K2CuVSe4 (Fddd), (100) surface, 4.2 Å film | DFT (PBEsol) | electron affinity χ 3.8 eV
copper(III) fluoride (CuF₃), O_{F} in a sheet, 1 in every 24 substituted | r²SCAN+D4 (remark: doubtful) | electron affinity χ 8.4 eV
Cu₂SiS₃, slab cut parallel to the (010) plane, film thickness ~11 Å, plane indexed on the ordered lattice, O replacing the outermost S atoms | TASK | electron affinity χ 3.2 eV
MgPbSe2 (R3m), (11-20) surface, 8.0 Å film | r²SCAN+rVV10 | electron affinity χ 3.0 eV
strontium orthogermanate (Sr₂GeO₄) (Fddd), (010) slab, film thickness 5.2 Å | r²SCAN+D3(BJ)-ATM | electron affinity χ 2.3 eV
LuTeH (P-6m2), (11-20) surface, 5.8 Å film | hybrid DFT (HSE06) | electron affinity χ 3.2 eV
Zn₅S₂SeTe₂ (I4̄m2), (100) slab, film thickness 4.0 Å | r²SCAN+rVV10 | electron affinity χ 3.2 eV
UN2 (Fm-3m), (111) surface, 9.0 Å film | DFT (r2SCAN) | electron affinity χ 4.6 eV
InGaSTe, 2D form | DFT (r2SCAN) (remark: doubtful) | electron affinity χ 4.9 eV
cadmium mercury zinc telluride CdHg₂Zn₂Te₅ (C2), (100) slab, film thickness 5.0 Å | AM05 | electron affinity χ 2.9 eV
SrScCuTe3 (P21/m), (010) surface, 10.5 Å film | hybrid DFT (HSE06) | electron affinity χ 3.7 eV
NbSe₂Cl₂ (P1̄), 2D form, number of layers: 1 | DFT (LDA) | electron affinity χ 4.3 eV
barium strontium cadmium arsenide BaSrCdAs₂ (Cmc2₁), (100) slab, film thickness 6.7 Å | DFT (PBEsol) | electron affinity χ 3.3 eV
francium thallium chloride FrTl₂Cl₃ (I4/mmm), (100) slab, film thickness 7.0 Å | DFT (PBEsol) | electron affinity χ 2.6 eV
RbICl (P1̄), (100) slab, film thickness 9.1 Å | hybrid DFT (HSE06) | electron affinity χ 3.1 eV
cadmium metastannate (CdSnO₃) (R3c), (112̄0) slab, film thickness 5.5 Å | PBEsol+D3 | electron affinity χ 5.1 eV